Calculated properties

SnGeSi4O12 [C2] by PBE -> ΔH_mix relative to SnSi2O6 (C2) and GeSi2O6 (C2) 4.371 meV per atom